Computed values

LAK on r2SCAN geometries run on Ta-doped InGaZnO₄ (R3m, 4% of In sites, 4.9×10²⁰ cm⁻³), Ga/Zn layer-ordered crystal, periodic neutral dopants, pristine r2SCAN cell, no SOC (remark: the same calculation in HSE06 missed its lab check) finished: optical effective mass along c (undoped host with as many electrons in rigid bands) = 0.426 m_e, optical effective mass perpendicular to c (undoped host with as many electrons in rigid bands) = 0.412 m_e